1. BaSrAu (I4mm): r²SCAN+rVV10 shortest Sr–Au bond length 3.27 Å, shortest Ba–Au bond length 3.40 Å
2. monoclinic HfO2, Sr–Sn defect pair (Sr_Hf–Sn_Hf): HSE (remark: some electrons of Sn_Hf–Sr_Hf(-4) may be the host's own) metastable (3-/4-) CTL above the VBM 4.60 eV, metastable (3-/4-) CTL below the CBM 1.08 eV
3. Zn2GeSiN4 (P21), Zn vacancy, site 2a at 0.08 0 0.37, in equilibrium with the phases into which the crystal would decompose: r²SCAN with HSE06 band edges (remark: further charges may be stable) defect formation energy ΔHD,q (q = -1, EF = EV) 6.58 eV, defect formation energy ΔHD,q (q = -2, EF = EV) 8.29 eV
4. Ba3AlAs3 (Cmce), (100) surface plane, outermost layer 2 Ba, subsurface 2 As: r²SCAN+rVV10 isotropic surface stress f (tensile positive) 0.8 N/m
5. Ni0.5Mn0.5MoO4 (P2/c), chemically disordered alloy: r²SCAN+U average sphere-integrated spin moment magnitude per Mn atom 4.06 Bohr magnetons, average sphere-integrated spin moment magnitude per Ni atom 1.70 Bohr magnetons
6. L12 ScPd3 (Pm-3m), (110) surface, ending in half a plane of Pd over ScPd: r²SCAN surface energy γ 1.8 J m⁻²
7. KTaS5 (P21/c), self-localized electron: r²SCAN EST 0.23 eV, energy level below the conduction band minimum 1.12 eV, distortion energy E_dist 0.89 eV
8. ZnBeTe2 (Pmn21), interstitial H: DD-RSH-CAM (+/-) CTL above the VBM 0.60 eV, (+/-) CTL below the CBM 2.27 eV
9. ScCu4Sn (F-43m), (100) surface plane, outermost layer half a layer of Sc, subsurface 2 Cu: r²SCAN outward relaxation of surface Sc atoms relative to the slab center -0.33 Å
10. Bi2IrSe4Cl (C2/m): r²SCAN+rVV10 theoretical monolayer energy gap 1.05 eV, theoretical monolayer bandgap with SOC 0.82 eV
11. LaPS (Pnma), La vacancy, site 4c at 0.48 0.25 0.85: r²SCAN with HSE06 band edges (remark: further charges may be stable) (-/2-) CTL above the VBM 0.72 eV, (-/2-) CTL below the CBM 0.01 eV
12. Zr0.743Ce0.257O2 (Fm-3m), chemically disordered alloy: r²SCAN mixing enthalpy 17.9 meV atom⁻¹, Ω (regular solution model) 0.281 eV per shared site, density 6.34 g/cc, deviation from Vegard's law, (V − V_Vegard)/V_Vegard 2.4 %
13. Fe2Rh4ZnGa (P4/mmm), (101) surface plane, outermost layer half a layer of ZnGa, subsurface 2 Rh: r²SCAN magnetic moment within the atomic spheres of the uppermost Rh atoms 0.65 Bohr magnetons, magnetic moment within the atomic spheres of the uppermost Fe atoms 3.38 Bohr magnetons
14. Fe3Co4Ge (P4/mmm), (101) surface plane, outermost layer FeGe, subsurface 2 Co and, on the other side, outermost layer 2 Co, subsurface 2 Fe: r²SCAN surface energy γ̄ (mean of top and bottom surfaces) 2.64 J m⁻², mean direction-averaged surface stress (tensile positive) 2.5 N/m
15. Zr(SO4)2 (Pnma), (100) surface plane, outermost layer O (out of 3 O), subsurface O, O, half a layer of S, 2 O (out of 3 O) and S: r²SCAN surface energy γ 0.6 J m⁻²
16. Sr2Zr3O8 (C2/m), O self-interstitial (O_i): r²SCAN with HSE06 band edges (remark: further charges may be stable) unpaired electron number in the q = +3 state 1, unpaired electron number in the q = +2 state 0.00, unpaired electron number in the q = +1 state 1, unpaired electron number in the q = 0 state 0.00, unpaired electron number in the q = -2 state 0.00